DFT results

r2SCAN on HSE06 geometries run on HfO₂ [Pca2₁], Al-Al pair (AlHf–AlHf), charge -1, spin 1/2, about C1 symmetry, nucleus: Hf with 7 O at 2.03 to 2.30 Å, 2.2 Å from the atom with the most spin (remark: this charge is never the stable one; the electron may be partly the host's own; the isotropic part lacks core polarization) finished: ¹⁷⁷Hf isotropic hyperfine parameter a_iso = -11.4 MHz, ¹⁷⁷Hf dipolar HFC A_dip (A∥ = A_iso + 2A_dip) = -0.36 MHz